First-principles data

* 4H-SiC, W_i defect, 4H polytype, charge +1, spin 1/2, about C3v symmetry, nucleus: W with 6 C at 2.19 to 2.31 Å and 6 Si at 2.21 to 2.55 Å, part of the defect and with the most spin: HSE (remark: transition-metal guests' couplings missed their lab check; much of the isotropic part may be the PAW potential's error; the PAW potential made test molecules' isotropic parts too large; the orbital term is left out, and may be large; the isotropic part lacks core polarization; in a test radical the isotropic part was over 25% off the all-electron value) ¹⁸³W isotropic hyperfine coupling constant -93.1 MHz
* sapphire (Al2O3), W_i defect, charge +1, spin 1/2, about Ci symmetry, nucleus: W with 6 O at 2.13 to 2.15 Å and 2 Al at 2.28 Å, part of the defect and with the most spin: DD-PBE0 on HSE06 geometries (remark: transition-metal guests' couplings missed their lab check; much of the isotropic part may be the PAW potential's error; the PAW potential made test molecules' isotropic parts too large; the orbital term is left out, and may be large; the isotropic part lacks core polarization) ¹⁸³W isotropic hyperfine coupling constant -226 MHz